Crystal; System; Theory; Remark; A_iso(⁶³Cu) [MHz]
α-quartz silicon dioxide; complex formed by Cu in an interstitial position and Sn replacing Si (Cu_{i}–Sn_{Si}), charge +2, spin 1/2, about C1 symmetry, nucleus: Cu with 4 O at 1.87 to 2.22 Å, part of the defect and with the most spin; PBEsol on HSE06 geometries; "transition-metal guests' couplings missed their lab check; much of the isotropic part may be the PAW potential's error; the orbital term is left out, and may be large"; 123